DFT results

Task: estimate the RPBE on r2SCAN geometries result for the recoil ejection of Cl from the surface of slab of Si(100)-(2×1) with each dimer atom capped by one H and 5.1 caps per nm² subsequently exchanged for Cl (kick along the outward normal to the Cl atom, which has 1 Cl-Si bond to the surface and is outermost, 1.18 nm² cell at 0 K) (remark: the same calculation in r2SCAN missed its lab check on differences between elements' cohesive energies).
Answer: frozen-atom removal energy (to take neutral Cl far away with every atom frozen) 3.82 eV